Simulation summary

| Crystal | Symmetry | System | Method | Remark | Result |
|---|---|---|---|---|---|
| ordered Sn0.5Ge0.5Te | Pmc2_1, #26 | nanosheet, 3 layers thick | hybrid DFT (HSE06) | - | calculated VBM–CBM gap 0.6 eV |
| ordered Ge3.5Si1.5C2 | Cm, #8 | - | DFT-LDA | - | density of states within about 0.4 eV of the Fermi energy 0.155 states/eV per atom |
| LaZnF5 | C2/c | neutral F vacancy (site 1 of 3), 28-atom cell, from the pure elements | hybrid DFT (HSE06) | - | E_form 6.1 eV |
| Pb7S3Se4 | Cm, #8 | neutral Se on the S site (site 2 of 3), 42-atom host supercell, chemical potentials taken from the elemental phases | LAK | doubtful: it includes the strain energy of another functional's geometry | E_form 0.3 eV |
| Rb2MnCl5Br | I4mm, #107 | neutral Cl on the Br site, supercell size: 36 atoms | DFT (PBEsol) | - | total spin moment per cell 12 μ_B; highest spin moment of any atom 2.864 μ_B |
| Cd3Zn2S4Te | C2, #5 | - | r²SCAN+D3(BJ) | - | calculated largest energy gap near the Fermi level 0.816 eV; calculated energy gap between occupied and unoccupied states 0.816 eV |
| Ca3Mg3Pd5AuGa6 | C2/m | close pair | DFT (r2SCAN) | doubtful | defect pairing energy (negative when pairing is favourable) 0.030 eV |
| Ba2P | Cmce, #64 | S dopant on a P site, 1 of 8 replaced | PET-OMat-S (machine-learned potential) | - | substitution energy E_sub -1.4 eV |
| Sc4CSe3 | I4/mmm, #139 | - | DFT (PBEsol) | - | density of states within about 0.4 eV of the Fermi energy 0.399 states/eV per atom; Voigt–Reuss–Hill shear modulus 61.08 GPa; Young's modulus (Voigt–Reuss–Hill average) 151.0 GPa; C11 237.7 GPa; C12 31.39 GPa; C13 37.18 GPa |
| La2ZnGe | Fm-3m, #225 | neutral H interstitial, supercell size: 32 atoms | DFT (r2SCAN) | - | largest host-atom relaxation distance 0.365 angstrom |
| Ga2AlAs3 | P21 | - | DFT (r2SCAN) | - | a-axis length 5.673 angstrom; unit cell dimension b 5.665 angstrom; lattice parameter c 8.970 angstrom |
| Ta2GaC MAX phase | - | Pb dopant on a Ga site, 1 of 8 replaced | N12 | - | density of states within about 0.4 eV of the Fermi energy 0.370 states/eV per atom |